DFT results

crystal  case  theory  remark  result
sublimation 1/2 Ga2(dmap)2(Me)4(s) → GaC7H18NO(g)  hypothetical molecular crystal built by substitution in the In analogue's structure, P21/c, 4 f.u. in the primitive cell, crystallographic disorder replaced by an ordered arrangement  PBE0-D4//rev-vdW-DF2  the same calculation in rev-vdW-DF2 missed its lab check on differences between like compounds  E_sub (no ZPE or thermal corrections) 101.4 kJ/mol; heat of sublimation at 298 K (approximated as static energy − 2RT) 96.4 kJ/mol
solid Al(thf)Cl3  molecular crystal, space group P21, hypothetical packing copied from the Ga analogue  r2SCAN-D4//rev-vdW-DF2  the same calculation in rev-vdW-DF2 missed its lab check on differences between like compounds  E_sub (no ZPE or thermal corrections) 96.3 kJ/mol; enthalpy of sublimation at 298 K 91.7 kJ/mol; dispersion component (D4) of the static energy of sublimation 41.1 kJ/mol
Pt(CH3COCHCOCH3)2 in solid form  P-1 molecular crystal with 1 formula unit in the primitive unit cell  r2SCAN+rVV10//rev-vdW-DF2  the same calculation in rev-vdW-DF2 missed its lab check on differences between like compounds  E_sub (no ZPE or thermal corrections) 138.4 kJ/mol; enthalpy of sublimation at 298 K 133.4 kJ/mol
solid Co(C14H24N2)(C5H5) (C14H24N2 has SMILES C(C=NC1CCCCC1)=NC1CCCCC1)  molecular crystal, space group P-1, 2 formula units per primitive cell  r2SCAN-D4//rev-vdW-DF2  the same calculation in rev-vdW-DF2 missed its lab check on differences between like compounds  E_sub (no ZPE or thermal corrections) 122.3 kJ/mol; enthalpy of sublimation at 298 K 118.2 kJ/mol; dispersion component (D4) of the static energy of sublimation 84.7 kJ/mol
solid Ru(cod)(acac)2  molecular crystal, sp. gr. P21/c, Z(primitive) = 4  r2SCAN+rVV10//rev-vdW-DF2  the same calculation in rev-vdW-DF2 missed its lab check on differences between like compounds  E_sub (no ZPE or thermal corrections) 135.8 kJ/mol; heat of sublimation at 298 K (approximated as static energy − 2RT) 130.8 kJ/mol
solid Hf(C13H14)(OMe)(Me) (C13H14 has SMILES CC(C)(c1ccc[cH-]1)c1ccc[cH-]1)  molecular crystal, space group P21/c, Z = 4 in the primitive cell, hypothetical structure based on the Zr analogue  r2SCAN-D4//rev-vdW-DF2  the same calculation in rev-vdW-DF2 missed its lab check on differences between like compounds  E_sub (no ZPE or thermal corrections) 97.9 kJ/mol; enthalpy of sublimation at 298 K 93.5 kJ/mol; dispersion component (D4) of the static energy of sublimation 60.4 kJ/mol
solid Ag(C9H27Si4)(C11H20N2) (C9H27Si4 has SMILES C[Si](C)(C)[Si-]([Si](C)(C)C)[Si](C)(C)C, C11H20N2 has SMILES CC(C)(C)n1[c-][n+](C(C)(C)C)cc1)  molecular crystal, sp. gr. P21/c, Z(primitive) = 4  r2SCAN+rVV10//rev-vdW-DF2  the same calculation in rev-vdW-DF2 missed its lab check on differences between like compounds  E_sub (no ZPE or thermal corrections) 161.4 kJ/mol; heat of sublimation at 298 K (approximated as static energy − 2RT) 156.5 kJ/mol
sublimation 1/2 Ga2(C8H14BO)2(tBu)4(s) → GaBC16H32O(g) (C8H14BO has SMILES [O-]B1C2CCCC1CCC2)  molecular crystal, space group P1, 1 formula unit per primitive cell  rev-vdW-DF2  this method missed its lab check on differences between like compounds; this functional's sublimation energies depend on the pseudopotentials  E_sub (no ZPE or thermal corrections) 170.7 kJ/mol; heat of sublimation at 298 K (approximated as static energy − 2RT) 165.7 kJ/mol
sublimation Mg2(thd)2(dmamp)2(s) → Mg2(thd)2(dmamp)2(g)  P-1 molecular crystal with 1 formula unit in the primitive unit cell  r2SCAN+rVV10//rev-vdW-DF2  the same calculation in rev-vdW-DF2 missed its lab check on differences between like compounds  E_sub (no ZPE or thermal corrections) 177.3 kJ/mol; heat of sublimation at 298 K (approximated as static energy − 2RT) 172.3 kJ/mol
solid Rh(C7H9O2)3 (C7H9O2 has SMILES CC(=O)C1=C([O-])CCC1)  molecular crystal, space group P21/c, Z = 4 in the primitive cell, hypothetical structure based on the Al analogue  r2SCAN-D4//rev-vdW-DF2  the same calculation in rev-vdW-DF2 missed its lab check on differences between like compounds  E_sub (no ZPE or thermal corrections) 173.3 kJ/mol; heat of sublimation at 298 K (approximated as static energy − 2RT) 168.4 kJ/mol; dispersion component (D4) of the static energy of sublimation 107.9 kJ/mol
solid Al(C8H19N2)Cl2 (C8H19N2 has SMILES CN(C)CC[N-]C(C)(C)C)  crystallizing as discrete molecules in P21, with Z = 2 for the primitive cell  rev-vdW-DF2  this method missed its lab check on differences between like compounds; this functional's sublimation energies depend on the pseudopotentials  E_sub (no ZPE or thermal corrections) 114.0 kJ/mol; heat of sublimation at 298 K (approximated as static energy − 2RT) 109.0 kJ/mol; static sublimation energy without molecular relaxation 120.2 kJ/mol; monomer relaxation energy E(optimized) − E(crystal geometry) -6.2 kJ/mol
Os(C5H5)2 as a crystalline solid  molecular crystal, space group Pnma, 4 formula units per primitive cell, hypothetical packing copied from the Ru analogue  r2SCAN+rVV10//rev-vdW-DF2  the same calculation in rev-vdW-DF2 missed its lab check on differences between like compounds  E_sub (no ZPE or thermal corrections) 100.7 kJ/mol; enthalpy of sublimation at 298 K 94.4 kJ/mol
solid-phase Al(C4H10O)Cl3 (with C4H10O given by the SMILES CCOCC)  molecular crystal, sp. gr. P21/c, Z(primitive) = 4  r2SCAN-D4//rev-vdW-DF2  the same calculation in rev-vdW-DF2 missed its lab check on differences between like compounds  E_sub (no ZPE or thermal corrections) 90.3 kJ/mol; enthalpy of sublimation at 298 K 86.2 kJ/mol; dispersion component (D4) of the static energy of sublimation 39.6 kJ/mol
solid Hf(C6H6NO)2(NMe2)2 (C6H6NO has SMILES Cc1cccc([O-])n1)  molecular crystal, space group P-1, Z = 2 in the primitive cell, hypothetical structure based on the Ti analogue  r2SCAN+rVV10//rev-vdW-DF2  the same calculation in rev-vdW-DF2 missed its lab check on differences between like compounds  E_sub (no ZPE or thermal corrections) 140.0 kJ/mol; heat of sublimation at 298 K (approximated as static energy − 2RT) 135.1 kJ/mol
V(C5H5)2 as a crystalline solid  molecular crystal, sp. gr. P21/c, Z(primitive) = 2  r2SCAN-D4//rev-vdW-DF2  the same calculation in rev-vdW-DF2 missed its lab check on differences between like compounds  E_sub (no ZPE or thermal corrections) 76.0 kJ/mol; enthalpy of sublimation at 298 K 70.2 kJ/mol; dispersion component (D4) of the static energy of sublimation 45.4 kJ/mol
solid Sn(C6H10NS2)2(C4H9)2 (C6H10NS2 has SMILES S=C([S-])N1CCCCC1, C4H9 has SMILES [CH2-]CCC)  molecular crystal, sp. gr. C2/c, Z(primitive) = 2  r2SCAN-D4//rev-vdW-DF2  the same calculation in rev-vdW-DF2 missed its lab check on differences between like compounds  E_sub (no ZPE or thermal corrections) 165.0 kJ/mol; heat of sublimation at 298 K (approximated as static energy − 2RT) 160.1 kJ/mol; dispersion component (D4) of the static energy of sublimation 100.8 kJ/mol
solid Sr(C9H10BN6)2 (C9H10BN6 has SMILES c1cnn([BH-](n2cccn2)n2cccn2)c1)  molecular crystal, sp. gr. P21/c, Z(primitive) = 4  rev-vdW-DF2  this method missed its lab check on differences between like compounds; this functional's sublimation energies depend on the pseudopotentials  E_sub (no ZPE or thermal corrections) 160.3 kJ/mol; heat of sublimation at 298 K (approximated as static energy − 2RT) 155.3 kJ/mol; static sublimation energy without molecular relaxation 170.8 kJ/mol; monomer relaxation energy E(optimized) − E(crystal geometry) -10.6 kJ/mol
sublimation In2(OtBu)6(s) → In2(OtBu)6(g)  molecular crystal, space group P-1, 1 formula unit per primitive cell, an ordered model of a disordered crystal  r2SCAN+rVV10//rev-vdW-DF2  the same calculation in rev-vdW-DF2 missed its lab check on differences between like compounds  E_sub (no ZPE or thermal corrections) 150.7 kJ/mol; enthalpy of sublimation at 298 K 147.2 kJ/mol
solid Ge2H6S (SMILES [GeH3][S][GeH3])  molecular crystal, space group Pbcn, 8 formula units per primitive cell, hypothetical packing copied from the Si analogue  r2SCAN-D4//rev-vdW-DF2  the same calculation in rev-vdW-DF2 missed its lab check on differences between like compounds  E_sub (no ZPE or thermal corrections) 53.4 kJ/mol; enthalpy of sublimation at 298 K 48.2 kJ/mol; dispersion component (D4) of the static energy of sublimation 27.7 kJ/mol
solid In(C7H13N2)(Me)2 (C7H13N2 has SMILES CN=C(C)C=C(C)[N-]C)  molecular crystal, space group P21212, hypothetical packing copied from the Al analogue  r2SCAN-D4//rev-vdW-DF2  the same calculation in rev-vdW-DF2 missed its lab check on differences between like compounds; the real compound may be bridged, and far less volatile  E_sub (no ZPE or thermal corrections) 94.8 kJ/mol; enthalpy of sublimation at 298 K 88.2 kJ/mol; dispersion component (D4) of the static energy of sublimation 55.1 kJ/mol
solid W(acac)(OMe)3O  molecular crystal, sp. gr. P21/c, Z(primitive) = 4  r2SCAN+rVV10//rev-vdW-DF2  the same calculation in rev-vdW-DF2 missed its lab check on differences between like compounds  E_sub (no ZPE or thermal corrections) 134.3 kJ/mol; enthalpy of sublimation at 298 K 129.1 kJ/mol
the sublimation 1/2 Zn2(C7H14NS2)4(s) → ZnC14H28N2S4(g) (C7H14NS2 has SMILES CCCCCCNC(=S)[S-])  molecular crystal, space group P-1, 1 formula unit per primitive cell  rev-vdW-DF2  this method missed its lab check on differences between like compounds; this functional's sublimation energies depend on the pseudopotentials  E_sub (no ZPE or thermal corrections) 223.1 kJ/mol; heat of sublimation at 298 K (approximated as static energy − 2RT) 218.1 kJ/mol
AsCl3 as a crystalline solid  crystallizing as discrete molecules in P212121, with Z = 4 for the primitive cell  r2SCAN+rVV10//rev-vdW-DF2  the same calculation in rev-vdW-DF2 missed its lab check on differences between like compounds  E_sub (no ZPE or thermal corrections) 59.6 kJ/mol; enthalpy of sublimation at 298 K 54.7 kJ/mol
sublimation Zn4(dmae)4(Et)4(s) → Zn4(dmae)4(Et)4(g)  P21/c molecular crystal, primitive cell of 4 formula units, disorder represented by an ordered model  rev-vdW-DF2  this method missed its lab check on differences between like compounds; this functional's sublimation energies depend on the pseudopotentials  E_sub (no ZPE or thermal corrections) 162.8 kJ/mol; heat of sublimation at 298 K (approximated as static energy − 2RT) 157.8 kJ/mol; static sublimation energy without molecular relaxation 173.1 kJ/mol; monomer relaxation energy E(optimized) − E(crystal geometry) -10.4 kJ/mol
sublimation Cu4(C3H9O3P)4(O2CCF3)4(s) → Cu4(C3H9O3P)4(O2CCF3)4(g) (C3H9O3P has SMILES COP(OC)OC)  P-1 molecular crystal, primitive cell of 2 formula units, disorder represented by an ordered model  r2SCAN-D4//rev-vdW-DF2  the same calculation in rev-vdW-DF2 missed its lab check on differences between like compounds  E_sub (no ZPE or thermal corrections) 214.5 kJ/mol; enthalpy of sublimation at 298 K 207.8 kJ/mol; dispersion component (D4) of the static energy of sublimation 130.9 kJ/mol
sublimation 1/2 Ga2(NEt2)2H4(s) → GaC4H12N(g)  molecular crystal, space group P21/c, Z = 2 in the primitive cell, hypothetical structure based on the Al analogue  r2SCAN+rVV10//rev-vdW-DF2  the same calculation in rev-vdW-DF2 missed its lab check on differences between like compounds  E_sub (no ZPE or thermal corrections) 149.0 kJ/mol; heat of sublimation at 298 K (approximated as static energy − 2RT) 144.0 kJ/mol
sublimation Ta2(OiPr)8(OMe)2(s) → Ta2(OiPr)8(OMe)2(g)  P-1 molecular crystal with 1 formula unit in the primitive unit cell  r2SCAN+rVV10//rev-vdW-DF2  the same calculation in rev-vdW-DF2 missed its lab check on differences between like compounds  E_sub (no ZPE or thermal corrections) 151.8 kJ/mol; enthalpy of sublimation at 298 K 149.4 kJ/mol
solid Sn(C12H26N2) (C12H26N2 has SMILES CC([N-]C(C)(C)C)C(C)[N-]C(C)(C)C)  molecular crystal, sp. gr. P21/c, Z(primitive) = 8  rev-vdW-DF2  this method missed its lab check on differences between like compounds; this functional's sublimation energies depend on the pseudopotentials  E_sub (no ZPE or thermal corrections) 99.5 kJ/mol; heat of sublimation at 298 K (approximated as static energy − 2RT) 94.5 kJ/mol; static sublimation energy without molecular relaxation 101.8 kJ/mol; monomer relaxation energy E(optimized) − E(crystal geometry) -2.3 kJ/mol
solid W(C5H12N2S)(CO)5 (C5H12N2S has SMILES CN(C)C(=S)N(C)C)  molecular crystal, space group P21/c, 4 formula units per primitive cell  PBE0-D4//rev-vdW-DF2  the same calculation in rev-vdW-DF2 missed its lab check on differences between like compounds  E_sub (no ZPE or thermal corrections) 125.8 kJ/mol; enthalpy of sublimation at 298 K 120.3 kJ/mol; dispersion component (D4) of the static energy of sublimation 117.5 kJ/mol
solid Ru(C5H7O3)3 (C5H7O3 has SMILES COC(=O)C=C(C)[O-])  molecular crystal, space group P-1, Z = 2 in the primitive cell, hypothetical structure based on the Al analogue  r2SCAN-D4//rev-vdW-DF2  the same calculation in rev-vdW-DF2 missed its lab check on differences between like compounds  E_sub (no ZPE or thermal corrections) 136.1 kJ/mol; heat of sublimation at 298 K (approximated as static energy − 2RT) 131.1 kJ/mol; dispersion component (D4) of the static energy of sublimation 81.6 kJ/mol
solid Ti(C5Me5)(C5H7N2)Cl2 (C5H7N2 has SMILES Cc1cc(C)[n-]n1)  molecular crystal, space group P-1, 2 formula units per primitive cell  r2SCAN+rVV10//rev-vdW-DF2  the same calculation in rev-vdW-DF2 missed its lab check on differences between like compounds  E_sub (no ZPE or thermal corrections) 141.1 kJ/mol; heat of sublimation at 298 K (approximated as static energy − 2RT) 136.1 kJ/mol
sublimation Ga2(C4H7O2)2(Et)4(s) → Ga2(C4H7O2)2(Et)4(g) (C4H7O2 has SMILES CC(=O)C(C)[O-])  hypothetical molecular crystal built by substitution in the Al analogue's structure, P-1, 2 f.u. in the primitive cell, crystallographic disorder replaced by an ordered arrangement  r2SCAN-D4//rev-vdW-DF2  the same calculation in rev-vdW-DF2 missed its lab check on differences between like compounds  E_sub (no ZPE or thermal corrections) 124.8 kJ/mol; heat of sublimation at 298 K (approximated as static energy − 2RT) 119.8 kJ/mol; dispersion component (D4) of the static energy of sublimation 76.9 kJ/mol